{"formula": "In2TeS", "sg": "Fmmm", "case": "+1.6% uniaxial strain along [001], other dimensions held", "xc": "PBE0", "computed smallest direct gap [eV]": 1.005}
{"formula": "Mo3WSe2Te6", "sg": "No. 187", "case": "sheared by +2.25% between the [11-20] and [1-100] axes", "xc": "PBE0@PBE", "computed smallest direct gap [eV]": 1.767}